Formula; Space group; System; Functional; Remark; Result
AgCu7; I4/mmm; (100)-oriented surface, d_slab = 5.5 Å; DFT-r2SCAN; -; density of states within about 0.2 eV of the Fermi level 0.296 states/eV per atom
ScGe; -; (001) slab, approx. thickness 10 Å, Y instead of the outermost Sc; DFT-PBEsol; -; density of states within about 0.2 eV of the Fermi level 0.707 states/eV per atom
Sc3Pt2Al; Immm; (100)-oriented surface, d_slab = 7.1 Å; r2SCAN+SOC; -; density of states within about 0.2 eV of the Fermi level 0.655 states/eV per atom
BaIrRhP2; I-4m2; (100)-oriented surface, d_slab = 5.9 Å; BLYP; -; density of states within about 0.2 eV of the Fermi level 0.512 states/eV per atom
Sc3CoIn; P63/mmc; (10-10)-oriented surface, d_slab = 11.8 Å; r2SCAN+rVV10; -; density of states within about 0.2 eV of the Fermi level 0.819 states/eV per atom
La3RhNi2Sn3; -; (10-10) slab, ~13 Å thick, indexed on the ordered crystal's axes; optB88-vdW; -; density of states within about 0.2 eV of the Fermi level 0.567 states/eV per atom
VCoGe; Pnma; (100) surface, 14.9 Å film; DFT-r2SCAN; -; density of states within about 0.2 eV of the Fermi level 0.578 states/eV per atom
Nb4WSi3; I4/mcm; (101)-oriented surface, d_slab = 11.2 Å; r2SCAN+SOC; -; density of states within about 0.2 eV of the Fermi level 0.482 states/eV per atom
Co2AuCuSn4; P-3m1; (10-10)-oriented surface, d_slab = 7.0 Å; DFT-r2SCAN; -; density of states within about 0.2 eV of the Fermi level 0.561 states/eV per atom
ZrBi; P4/nmm; (110)-oriented surface, d_slab = 11.2 Å; rMS-RPBEl; -; density of states within about 0.2 eV of the Fermi level 0.539 states/eV per atom
WAs2; Cmc21; (010) surface, 5.9 Å film; DFT (LDA); -; density of states within about 0.2 eV of the Fermi level 0.773 states/eV per atom
Ag3Zn4Al4; P-1; (100)-oriented surface, d_slab = 9.4 Å; r2SCAN+SOC; -; density of states within about 0.2 eV of the Fermi level 0.318 states/eV per atom
Mg2LaZn2; -; (100) slab, approximately 9 Å thick, indexed in the ordered unit cell, with Y on the outermost La sites; DFT-HSE06; -; density of states within about 0.2 eV of the Fermi level 0.556 states/eV per atom
Mn3Sn; -; (10-10) slab, thickness ≈ 9 Å; DFT-r2SCAN; -; "density of states within about 0.2 eV of the Fermi level 0.954 states/eV per atom; spin polarisation near the Fermi level -16.67 %; largest spin moment on one atom 3.322 μB"
Au4Ag5In; -; (100) slab, approximately 7 Å thick, indexed in the ordered unit cell, with Cu on the outermost Ag sites; vdW-DF-C09; doubtful; density of states within about 0.2 eV of the Fermi level 0.293 states/eV per atom
Ta4NbC4; I4/m; (001)-oriented surface, d_slab = 4.4 Å; HISS+SOC; -; density of states within about 0.2 eV of the Fermi level 0.408 states/eV per atom
Y3CoTe; P21/m; (010)-oriented surface, d_slab = 11.6 Å; DFT-PBEsol; -; density of states within about 0.2 eV of the Fermi level 0.927 states/eV per atom
Ta6Ni7; R-3m; (10-11) surface, 12.3 Å film; HISS; -; density of states within about 0.2 eV of the Fermi level 0.642 states/eV per atom
Ni2Al5; C2/c; (001)-oriented surface, d_slab = 13.2 Å; DFT-r2SCAN; -; density of states within about 0.2 eV of the Fermi level 0.385 states/eV per atom
SrPtGa3; Cmcm; -; rev-vdW-DF2; -; density of states within about 0.2 eV of the Fermi level 0.311 states/eV per atom
ZrNi2Si; P63/mmc; (10-10)-oriented surface, d_slab = 10.2 Å; DFT-HSE06; -; density of states within about 0.2 eV of the Fermi level 0.477 states/eV per atom
V2ZnN; R-3m; (11-20) surface, 8.6 Å film; SG4; -; density of states within about 0.2 eV of the Fermi level 0.729 states/eV per atom
Ca2MgPt2; -; (100) slab, thickness ≈ 9 Å; MGGAC; doubtful; density of states within about 0.2 eV of the Fermi level 0.427 states/eV per atom
Sr2In3Bi2; C2/m; (110)-oriented surface, d_slab = 4.7 Å; DFT-r2SCAN; doubtful; density of states within about 0.2 eV of the Fermi level 0.395 states/eV per atom
Ru3CuAl2; P-3m1; (10-10)-oriented surface, d_slab = 7.3 Å; DFT-HSE06; -; density of states within about 0.2 eV of the Fermi level 0.373 states/eV per atom
YGa6; P4/nbm; (101)-oriented surface, d_slab = 9.2 Å; DFT (LDA); -; density of states within about 0.2 eV of the Fermi level 0.427 states/eV per atom
RuCu2Al3; P4/mmm; (110)-oriented surface, d_slab = 12.8 Å; DFT-PBEsol; -; density of states within about 0.2 eV of the Fermi level 0.316 states/eV per atom
LaPdGa2Si; Imm2; (100)-oriented surface, d_slab = 6.3 Å; DFT-PBEsol; -; density of states within about 0.2 eV of the Fermi level 0.698 states/eV per atom
ZrV2B2; I4/mmm; -; DFT (LDA); -; density of states within about 0.2 eV of the Fermi level 0.510 states/eV per atom
SmNi2Si2; I4/mmm; (100)-oriented surface, d_slab = 4.0 Å; r2SCAN+SOC; -; "density of states within about 0.2 eV of the Fermi level 1.131 states/eV per atom; largest spin moment on one atom 5.376 μB; largest orbital moment on one atom, in size 0.646 μB"
Ti3Mo5; C2/m; (010)-oriented surface, d_slab = 11.2 Å; vdW-DF3-opt1; -; density of states within about 0.2 eV of the Fermi level 1.117 states/eV per atom
FeBi2; I4/mcm; -; DFT-HSE06; -; "density of states within about 0.2 eV of the Fermi level 0.415 states/eV per atom; spin polarisation near the Fermi level -17.01 %; largest spin moment on one atom 3.074 μB"